[MACE-MPA-0 (machine-learned potential)] LiIrSn₂O₆ in R3, on the lattice of LiIrPb2O6 (remark: doubtful: it relaxed to a cell whose proportions differ from the given one's by over 8%): elastic constant C11 = 92.03 GPa, elastic constant C12 = 11.71 GPa, elastic constant C13 = -56.46 GPa, elastic constant C33 = -104.7 GPa, elastic constant C44 = 8.24 GPa
[PET-OMat-S (machine-learned potential)] ordered HgS₀.₂₅Se₀.₂₅Te₀.₅ in C2/m: minimum optical phonon frequency ω_min at the Γ point (imaginary modes negative) = -87.29 cm-1
[BLYP] ordered Cd₀.₁₂₅Zn₀.₈₇₅ in Fm-3m: mean density of states in a window of roughly ±0.2 eV centred on EF = 0.364 states/eV per atom
[PET-OMat-S (machine-learned potential)] Ti₅W₄ in P-3m1: bulk modulus K = 158 GPa
[SevenNet-0 (machine-learned potential)] CoAg₇ in I4/mmm: V/N = 17.3 Å^3/atom
[DFT-PBEsol] Fr9Bi2Sb in Immm: V/N = 50.8 Å^3/atom
[DFT-PBEsol] Ni₂Mo₃O₈ in P6₃mc, +1% biaxial strain in the (0001) plane (remark: doubtful: this method may have relaxed the cell to another structure than the given one): magnetic moment = 0.30 Bohr magnetons per atom
[DFT-HSE06] Pb₇S₃Se₃Te in R3m: computed lowest direct bandgap = 0.817 eV
[DFT-PBEsol] ZrRhPdAg in Pmmm, on the lattice of ZrRhPdCu: bulk modulus K = 263 GPa
[DFT-PBEsol] InAlS3 in P63/mmc, -1% biaxial strain in the (10-10) plane: energy difference ΔE with respect to the unstrained lattice = 1.585 meV atom⁻¹, ⟨σ∥⟩ (tension positive) = -1.203 GPa
[PBE0] La₄PtO₈ in Cmmm: computed band gap Eg = 4.11 eV
[DFT-HSE06] BaHfAs₂O₈ in P-3m1, on the lattice of BaHfP2O8: me* = 0.50 mₑ